First-principles data

Ag17In9 in Cm, temperature: 600 by PET-MAD, by heating in classical dynamics -> temperature of the first symmetry change of the time-averaged structure in molecular dynamics with a universal interatomic potential 244 K